Simulation summary

Sn2Si5 [C2/m]
functional: PET-MAD-S 1.6 (machine-learned potential)
bulk modulus: 69 GPa

Pb₄SSe₂Te [No. 12]
functional: PET-MAD-S 1.6 (machine-learned potential)
bulk modulus: 47 GPa